DFT results

With N12, we obtain for the (110) facet of MgHgTe2 in I-42d (film thickness 11.4 Å) an electron affinity (EA) of 3.7 eV.